Calculated properties

TaTi₃Si₄ (Cmc2₁)
functional: HSE12s+SOC
cell volume per atom: 14.6 Å³ per atom

CsTlZn₂Sb₂ (P3̄m1), (112̄0) surface plane, slab thickness = 9.0 Å
functional: r²SCAN
CBM depth below vacuum: 2.84 eV

In₂Al₂GaP₃S₃ (Pmm2)
functional: PBEsol
calculated electronic band gap: 1.18 eV

AgInTe2 (I-42d), Ta substituting for Ag, 12.5% Ta
functional: r²SCAN
calculated highest occupied to lowest unoccupied eigenvalue gap: 0.000 eV